Calculated properties

Q: What does TM give for an O_i× center in HfZrAu2 (P4mm) (32 atoms per supercell, pure elements as reference) (remark: doubtful: it includes the strain energy of another functional's geometry)?
A: The formation energy E_f is -5.0 eV.

Task: estimate the vdW-DF3-opt1 result for the (101) face of InBi (P4/nmm) (10.4 Å thick layer).
Answer: work function 4.1 eV

Task: estimate the DFT-HSE06 result for the (11-20) face of SnGeSiO6 (P312) (9.6 Å thick layer).
Answer: mean distance to the closest neighbouring atom 1.796 Å, geometric slab thickness excluding atomic radii 8.935 Å and smallest interatomic separation 1.663 Å

Q: What does DFT (LDA) give for NiCuSn2 (P-3m1)?
A: The computed VBM–CBM gap is 0.0 eV.

Q: What does MS0 give for a Vac_Se× center (next to 3 Mn) in LiZrMn2Se6 (P-3m1) (30-atom simulation cell)?
A: The near-Fermi-level density of states (DOS, window half-width ≈ 0.4 eV) is 0.265 states/eV per atom, the spin polarization P close to the Fermi level is 87.89 %, the net spin magnetization integrated over the cell is 23 Bohr magnetons and the maximum local spin moment is 4.000 Bohr magnetons.

Q: What does DFT-PBEsol give for Cu3VSTe3 (R3m) (remark: doubtful)?
A: The direction-averaged optical dielectric constant is 11.33 and the direction-averaged n(0) is 3.366.

Q: What does optB86b-vdW give for an Ir_Si× center in Ca2Ir3Si (R-3m) (24 atoms per supercell, pure elements as reference) (remark: doubtful: it includes the strain energy of another functional's geometry)?
A: The formation energy E_f is 1.2 eV.

Task: estimate the PBEsol+DMFT result for the (11-20) surface of CoPdNi5 (R3m) (3.8 Å film).
Answer: computed VBM–CBM gap 0.0 eV